Calculated properties

According to r2SCAN meta-GGA, B on Hf's site in HfZrO4 [Cmmm] (remark: this charge state isn't settled) has an on-site magnetic moment of B in the +2 charge state, integrated over the PAW sphere of -0.01 μ_B.